Computed values

1. hafnon (HfSiO4), boron–hydrogen defect pair (B_{Si}–H_{i}), charge +1, spin 1/2, about C1 symmetry, nucleus: H with 1 O at 0.98 Å and 1 Hf at 2.55 Å, part of the defect, 2.71 Å from the atom with the most spin: PBEsol on HSE06 geometries ¹H Fermi contact coupling 0.72 MHz, electron–nuclear dipolar coupling A_dip of ¹H (A∥ = A_iso + 2A_dip) 2.17 MHz, atomic spin population (Voronoi partitioning) 0.000 electrons
2. C (Fd-3m), Be on C's site next to interstitial H, charge 0, spin 1/2, about Cs symmetry, nucleus: H with 1 C at 1.10 Å and 1 Be at 1.25 Å, part of the defect, 1.65 Å from the atom with the most spin: r²SCAN on HSE06 geometries (remark: probably depends on the cell's size) ¹H Fermi contact coupling -16.2 MHz, electron–nuclear dipolar coupling A_dip of ¹H (A∥ = A_iso + 2A_dip) 11.8 MHz, atomic spin population (Voronoi partitioning) 0.022 electrons
3. HfO2 (Pca21), N on O's site next to interstitial H, charge +1, spin 1/2, on the O site with 3 Hf at a mean 2.10 Å, about C1 symmetry, nucleus: H with 1 N at 1.02 Å and 1 Hf at 2.56 Å, part of the defect, 1.02 Å from the atom with the most spin: r²SCAN on HSE06 geometries (remark: this charge is never the stable one; the electron may be partly the host's own) ¹H Fermi contact coupling -32.0 MHz, electron–nuclear dipolar coupling A_dip of ¹H (A∥ = A_iso + 2A_dip) 22.5 MHz, atomic spin population (Voronoi partitioning) 0.029 electrons
4. θ-Al2O3 (#12), gallium–hydrogen defect pair (Ga_{Al}–H_{i}), charge 0, spin 1/2, on the Al site with 4 O at a mean 1.77 Å, about C1 symmetry, nucleus: H with 1 O at 1.49 Å, part of the defect and with the most spin: r²SCAN on HSE06 geometries (remark: this charge is never the stable one) ¹H Fermi contact coupling 911 MHz, electron–nuclear dipolar coupling A_dip of ¹H (A∥ = A_iso + 2A_dip) 8.45 MHz, atomic spin population (Voronoi partitioning) 0.508 electrons
5. zinc-blende GaAs (F-43m), B on Ga's site next to interstitial H, charge 0, spin 1/2, about C3v symmetry, nucleus: H with 1 B at 1.23 Å, part of the defect, 2.02 Å from the atom with the most spin: DFT-HSE06 ¹H Fermi contact coupling 38.6 MHz, electron–nuclear dipolar coupling A_dip of ¹H (A∥ = A_iso + 2A_dip) 21.3 MHz, atomic spin population (Voronoi partitioning) 0.121 electrons, s-projected spin magnetization within the atom's PAW sphere 0.011 electrons, local p-channel spin population (PAW-sphere projection) 0.011 electrons
6. cubic Y2O3 (#206), hafnium–hydrogen defect pair (Hf_{Y}–H_{i}), charge +1, spin 1/2, on the Y site with 6 O at a mean 2.28 Å, about C1 symmetry, nucleus: H with 6 O at 2.38 to 2.59 Å and 4 Y at 2.41 to 2.49 Å, part of the defect and with the most spin: DFT-HSE06 (remark: this charge is never the stable one) ¹H Fermi contact coupling 1124 MHz, electron–nuclear dipolar coupling A_dip of ¹H (A∥ = A_iso + 2A_dip) 1.09 MHz, atomic spin population (Voronoi partitioning) 0.624 electrons, s-projected spin magnetization within the atom's PAW sphere 0.301 electrons
7. cubic GaP, magnesium–hydrogen defect pair (Mg_{Ga}–H_{i}), charge -1, spin 1/2, about Cs symmetry, nucleus: H with 1 P at 1.55 Å and 1 Mg at 2.13 Å, part of the defect, 3.99 Å from the atom with the most spin: DFT-HSE06 (remark: this charge is never the stable one) ¹H Fermi contact coupling 395 MHz, electron–nuclear dipolar coupling A_dip of ¹H (A∥ = A_iso + 2A_dip) 0.63 MHz, atomic spin population (Voronoi partitioning) 0.213 electrons, s-projected spin magnetization within the atom's PAW sphere 0.101 electrons